Calculations on the complex formed by Mg on the Ti site and N on the O site in anatase (TiO2) (charge 0, spin 1/2, about Cs symmetry, nucleus: Ti with 5 O at 1.85 to 2.11 Å and 1 N at 1.95 Å, 1.95 Å from the atom with the most spin) with hybrid DFT (HSE06) yield a principal ⁴⁷Ti hyperfine value (smallest in size) of 3.61 MHz, a principal ⁴⁷Ti hyperfine value (middle in size) of 3.76 MHz, a principal ⁴⁷Ti hyperfine value (largest in size) of 4.48 MHz and a core-polarization part of the isotropic ⁴⁷Ti hyperfine coupling of -1.39 MHz.

Calculations on Cr on Ti's site in tetragonal SrTiO3 (I4/mcm) (charge 0, spin 1, about C1 symmetry, nucleus: Ti with 6 O at 1.87 to 2.06 Å, 3.86 Å from the atom with the most spin, mean of 2 alike) with hybrid DFT (HSE06) (remark: hardly checked against measurements for such a metal; some of the distortion may be the host's own) yield a principal ⁴⁷Ti hyperfine value (smallest in size) of 0.82 MHz, a principal ⁴⁷Ti hyperfine value (middle in size) of 0.87 MHz, a principal ⁴⁷Ti hyperfine value (largest in size) of 0.92 MHz and a core-polarization part of the isotropic ⁴⁷Ti hyperfine coupling of 0.09 MHz.

With hybrid DFT (HSE06), we obtain for Ti on the Mg site in B1 MgO (charge +1, spin 1/2, about D4h symmetry, nucleus: Ti with 6 O at 2.01 to 2.09 Å, part of the defect and with the most spin) (remark: transition-metal guests' couplings missed their lab check; much of the isotropic part may be the PAW potential's error; the orbital term is left out, and may be large) a principal ⁴⁷Ti hyperfine value (smallest in size) of 26.2 MHz, a principal ⁴⁷Ti hyperfine value (middle in size) of 26.2 MHz, a principal ⁴⁷Ti hyperfine value (largest in size) of 79.0 MHz and a core-polarization part of the isotropic ⁴⁷Ti hyperfine coupling of 60.1 MHz.

With hybrid DFT (HSE06), we obtain for Ti on the Hf site in HfO2 (Pca2_1, no. 29) (charge -1, spin 1/2, about C1 symmetry, nucleus: Ti with 7 O at 2.03 to 2.39 Å, part of the defect and with the most spin) (remark: transition-metal guests' couplings missed their lab check; much of the isotropic part may be the PAW potential's error; the electron may be partly the host's own; the orbital term is left out, and may be large) a principal ⁴⁷Ti hyperfine value (smallest in size) of 20.4 MHz, a principal ⁴⁷Ti hyperfine value (middle in size) of 32.7 MHz, a principal ⁴⁷Ti hyperfine value (largest in size) of 80.1 MHz and a core-polarization part of the isotropic ⁴⁷Ti hyperfine coupling of 62.1 MHz.

With hybrid DFT (HSE06), we obtain for the complex formed by Ti on the Al site and Y on the Al site in wurtzite AlN (charge 0, spin 1/2, about Cs symmetry, nucleus: Ti with 4 N at 1.96 to 2.05 Å, part of the defect and with the most spin) (remark: transition-metal guests' couplings missed their lab check; much of the isotropic part may be the PAW potential's error; the orbital term is left out, and may be large) a principal ⁴⁷Ti hyperfine value (smallest in size) of 9.56 MHz, a principal ⁴⁷Ti hyperfine value (middle in size) of 34.5 MHz, a principal ⁴⁷Ti hyperfine value (largest in size) of 61.2 MHz and a core-polarization part of the isotropic ⁴⁷Ti hyperfine coupling of 52.2 MHz.